{"formula": "Ba₂Cu₂In", "sg": "Immm, orthorhombic", "xc": "rev-vdW-DF2", "ΔE_f [eV/atom]": -0.19}